First-principles data

With r²SCAN with HSE06's opening, we obtain for an a-SiO2/mostly crystalline HfO2 interface with a 75/25 Al/Li mixed-oxide layer (remark: a learned potential made the glass) a calculated slab bandgap of 4.914 eV.

Calculations on an a-SiO2/mostly crystalline HfO2 interface with a 75/25 Ba/Y mixed-oxide layer with r²SCAN with HSE06's opening (remark: a learned potential made the glass) yield a calculated slab bandgap of 4.646 eV.

Calculations on an a-SiO2/mostly crystalline HfO2 interface with a 75/25 Lu/Dy mixed-oxide layer with r²SCAN with HSE06's opening (remark: a learned potential made the glass; 4f levels left out) yield a calculated slab bandgap of 4.972 eV.

With r²SCAN with HSE06's opening, we obtain for amorphous SiO2/largely crystalline HfO2 with an oxide layer of 75% Pm and 25% Mg (remark: a learned potential made the glass; 4f levels left out) a calculated slab bandgap of 4.930 eV.

Calculations on the amorphous-SiO2/mostly crystalline HfO2 interface with an oxide layer of Lu and Nb in a 50:50 ratio at a dose of 3.6×10¹⁴ cations per cm² with r²SCAN with HSE06's opening (remark: a learned potential made the glass; this method failed its lab check) yield a calculated slab bandgap of 4.542 eV.

With r²SCAN with HSE06's opening, we obtain for an a-SiO2/mostly crystalline HfO2 interface with a 75/25 Ba/La mixed-oxide layer (remark: a learned potential made the glass) a calculated slab bandgap of 4.743 eV.

With r²SCAN with HSE06's opening, we obtain for amorphous SiO2/largely crystalline HfO2 with an oxide layer of 50% Sm and 50% Ti (remark: a learned potential made the glass; 4f levels left out) a calculated slab bandgap of 4.428 eV.

With r²SCAN with HSE06's opening, we obtain for an a-SiO2/mostly crystalline HfO2 interface with a 75/25 Nb/Y mixed-oxide layer (remark: a learned potential made the glass) a calculated slab bandgap of 4.328 eV.

Calculations on an a-SiO2/mostly crystalline HfO2 interface with a 75/25 Zr/Na mixed-oxide layer with r²SCAN with HSE06's opening (remark: a learned potential made the glass) yield a calculated slab bandgap of 4.934 eV.

With r²SCAN with HSE06's opening, we obtain for amorphous SiO2/largely crystalline HfO2 with an oxide layer of 75% V and 25% Y (remark: a learned potential made the glass) a calculated slab bandgap of 3.106 eV.

Calculations on an a-SiO2/mostly crystalline HfO2 interface with a 50/50 Na/Nb mixed-oxide layer with r²SCAN with HSE06's opening (remark: a learned potential made the glass) yield a calculated slab bandgap of 4.310 eV.

Calculations on an a-SiO2/mostly crystalline HfO2 interface with a 50/50 Sn/Zr mixed-oxide layer with r²SCAN with HSE06's opening (remark: a learned potential made the glass) yield a calculated slab bandgap of 4.071 eV.

With r²SCAN with HSE06's opening, we obtain for an a-SiO2/mostly crystalline HfO2 interface with a 75/25 Ag/Mo mixed-oxide layer (remark: a learned potential made the glass) a calculated slab bandgap of 2.754 eV.

With r²SCAN with HSE06's opening, we obtain for an a-SiO2/mostly crystalline HfO2 interface with a 50/50 B/Ra mixed-oxide layer (remark: a learned potential made the glass) a calculated slab bandgap of 4.749 eV.

With r²SCAN with HSE06's opening, we obtain for an a-SiO2/mostly crystalline HfO2 interface with a 50/50 Nd/Sc mixed-oxide layer (remark: a learned potential made the glass; 4f levels left out) a calculated slab bandgap of 4.956 eV.

With r²SCAN with HSE06's opening, we obtain for an a-SiO2/mostly crystalline HfO2 interface with a 75/25 Ti/Dy mixed-oxide layer (remark: a learned potential made the glass; 4f levels left out) a calculated slab bandgap of 4.250 eV.

Calculations on an a-SiO2/mostly crystalline HfO2 interface with a 75/25 Mo/Sc mixed-oxide layer with r²SCAN with HSE06's opening (remark: a learned potential made the glass) yield a calculated slab bandgap of 3.208 eV.

Calculations on an a-SiO2/mostly crystalline HfO2 interface with a 75/25 Ba/Nb mixed-oxide layer with r²SCAN with HSE06's opening (remark: a learned potential made the glass) yield a calculated slab bandgap of 4.556 eV.

With r²SCAN with HSE06's opening, we obtain for an a-SiO2/mostly crystalline HfO2 interface with a 75/25 Ti/Tc mixed-oxide layer (remark: a learned potential made the glass) a calculated slab bandgap of 2.112 eV.

Calculations on an a-SiO2/mostly crystalline HfO2 interface with a 75/25 Ge/Be mixed-oxide layer with r²SCAN with HSE06's opening (remark: a learned potential made the glass) yield a calculated slab bandgap of 4.822 eV.

With r²SCAN with HSE06's opening, we obtain for an a-SiO2/mostly crystalline HfO2 interface with a 50/50 Ca/Pr mixed-oxide layer (remark: a learned potential made the glass; 4f levels left out) a calculated slab bandgap of 4.832 eV.

Calculations on an a-SiO2/mostly crystalline HfO2 interface with a 75/25 Sc/Ge mixed-oxide layer with r²SCAN with HSE06's opening (remark: a learned potential made the glass) yield a calculated slab bandgap of 4.961 eV.

With r²SCAN with HSE06's opening, we obtain for an a-SiO2/mostly crystalline HfO2 interface with a 75/25 V/Mg mixed-oxide layer (remark: a learned potential made the glass) a calculated slab bandgap of 2.963 eV.

Calculations on amorphous SiO2/largely crystalline HfO2 with an oxide layer of 75% B and 25% Lu with r²SCAN with HSE06's opening (remark: a learned potential made the glass) yield a calculated slab bandgap of 4.884 eV.

Calculations on an a-SiO2/mostly crystalline HfO2 interface with a 50/50 Cs/Gd mixed-oxide layer with r²SCAN with HSE06's opening (remark: a learned potential made the glass; 4f levels left out) yield a calculated slab bandgap of 4.469 eV.

With r²SCAN with HSE06's opening, we obtain for the amorphous-SiO2/mostly crystalline HfO2 interface with an oxide layer of La and Nb in a 50:50 ratio at a dose of 10.9×10¹⁴ cations per cm² (remark: a learned potential made the glass; this method failed its lab check) a calculated slab bandgap of 4.367 eV.

Calculations on amorphous SiO2/largely crystalline HfO2 with an oxide layer of 50% Ac and 50% Tl, at 3.6×10¹⁴ cations/cm² with r²SCAN with HSE06's opening (remark: a learned potential made the glass; this method failed its lab check) yield a calculated slab bandgap of 4.531 eV.

Calculations on an a-SiO2/mostly crystalline HfO2 interface with a 75/25 Al/Sr mixed-oxide layer with r²SCAN with HSE06's opening (remark: a learned potential made the glass) yield a calculated slab bandgap of 4.908 eV.

Calculations on an a-SiO2/mostly crystalline HfO2 interface with a 75/25 P/Y mixed-oxide layer with r²SCAN with HSE06's opening (remark: a learned potential made the glass) yield a calculated slab bandgap of 4.852 eV.

Calculations on an a-SiO2/mostly crystalline HfO2 interface with a 75/25 Al/Gd mixed-oxide layer with r²SCAN with HSE06's opening (remark: a learned potential made the glass; 4f levels left out) yield a calculated slab bandgap of 4.996 eV.

Calculations on amorphous SiO2/largely crystalline HfO2 with an oxide layer of 75% Ti and 25% W with r²SCAN with HSE06's opening (remark: a learned potential made the glass) yield a calculated slab bandgap of 3.989 eV.

With r²SCAN with HSE06's opening, we obtain for an a-SiO2/mostly crystalline HfO2 interface with a 75/25 Al/Po mixed-oxide layer (remark: a learned potential made the glass) a calculated slab bandgap of 3.987 eV.